Simulation summary

crystal, symmetry, method, result
MnFe3Al4, P4/mmm, r²SCAN+rVV10, Hill shear modulus 98.44 GPa; polycrystalline Young's modulus (Hill) 241.3 GPa; C11 259.9 GPa; C12 91.66 GPa; C13 104.6 GPa; C33 202.7 GPa
Cu2 S1 Sn1 Te3 Zn1, Cm, MACE-MPA-0 (machine-learned potential), Hill shear modulus 17.80 GPa; polycrystalline Young's modulus (Hill) 47.30 GPa; VRH Poisson's ratio 0.329; v_L (polycrystal) 3.544 km/s; aggregate shear-wave velocity V_S 1.791 km/s; Debye temperature derived from elastic moduli 198.9 K
La3 Lu1 Mg4, P4/mmm, SevenNet-l3i5 (machine-learned potential), Hill shear modulus 10.34 GPa; polycrystalline Young's modulus (Hill) 28.41 GPa; C11 40.86 GPa; C12 36.19 GPa; C13 35.11 GPa; C33 44.15 GPa
Sc3GeN2, P63/mmc, PET-MAD-S 1.6 (machine-learned potential), Hill shear modulus 119.0 GPa; polycrystalline Young's modulus (Hill) 280.7 GPa; C11 289.2 GPa; C12 72.21 GPa; C13 62.99 GPa; C33 338.5 GPa
K2 O6 Po1 Ti1, Fm-3m, PBEsol, Hill shear modulus 100.4 GPa; polycrystalline Young's modulus (Hill) 244.1 GPa; C11 305.9 GPa; C12 61.84 GPa; C44 88.06 GPa; VRH Poisson's ratio 0.216
TaRuCu4, F-43m, SevenNet-0 (machine-learned potential), Hill shear modulus 27.08 GPa; polycrystalline Young's modulus (Hill) 77.26 GPa; C11 223.6 GPa; C12 151.4 GPa; C44 22.32 GPa; VRH Poisson's ratio 0.427
Ti4IrNi3, R-3m, PET-OMat-S (machine-learned potential), Hill shear modulus 28.86 GPa; polycrystalline Young's modulus (Hill) 81.91 GPa; C11 229.4 GPa; C12 154.4 GPa; C13 129.3 GPa; C33 237.6 GPa
MgSc2Te4, Ama2, PBEsol, Hill shear modulus 4.66 GPa; polycrystalline Young's modulus (Hill) 12.89 GPa; VRH Poisson's ratio 0.383; v_L (polycrystal) 2.419 km/s; aggregate shear-wave velocity V_S 1.053 km/s
GaAl3P3As, P3m1, PBEsol+D3(BJ), Hill shear modulus 43.17 GPa; polycrystalline Young's modulus (Hill) 111.2 GPa; C11 151.8 GPa; C12 62.40 GPa; C13 46.28 GPa
Hg1 Mg3 S1 Se3, Pm, PET-OMAD-S (machine-learned potential), Hill shear modulus 12.46 GPa; polycrystalline Young's modulus (Hill) 34.43 GPa; VRH Poisson's ratio 0.382; v_L (polycrystal) 3.866 km/s; aggregate shear-wave velocity V_S 1.691 km/s; Debye temperature derived from elastic moduli 192.3 K
Cu3 Pt4 W1, I4/mmm, EAM (force field), Hill shear modulus 54.71 GPa; polycrystalline Young's modulus (Hill) 150.8 GPa; C11 237.5 GPa; C12 188.6 GPa; C13 188.8 GPa; C33 243.6 GPa
Hf1 S3 Se5 Zr3, Cm, PET-OMat-S+D3(BJ) (machine-learned potential), Hill shear modulus 27.62 GPa; polycrystalline Young's modulus (Hill) 67.25 GPa; VRH Poisson's ratio 0.217
Fe9Al2Pt, P-3m1, MACE-MPA-0 (machine-learned potential), Hill shear modulus 47.18 GPa; polycrystalline Young's modulus (Hill) 128.3 GPa; C11 264.2 GPa; C12 113.5 GPa; C13 80.87 GPa; C33 297.2 GPa
Ba6 O8 Zr1, Fm-3m, WC, Hill shear modulus 44.88 GPa; polycrystalline Young's modulus (Hill) 114.3 GPa; C11 149.7 GPa; C12 51.28 GPa; C44 42.22 GPa
Cr1 Mo8, I4/mmm, MACE-MPA-0 (machine-learned potential), Hill shear modulus 110.2 GPa; polycrystalline Young's modulus (Hill) 294.5 GPa; C11 509.4 GPa; C12 200.3 GPa; C13 195.5 GPa; C33 501.6 GPa
Hf1 Rh3 Zr2, Immm, PET-OMat-S (machine-learned potential), Hill shear modulus 45.79 GPa; polycrystalline Young's modulus (Hill) 125.8 GPa; VRH Poisson's ratio 0.373; v_L (polycrystal) 4.717 km/s; aggregate shear-wave velocity V_S 2.120 km/s; Debye temperature derived from elastic moduli 270.7 K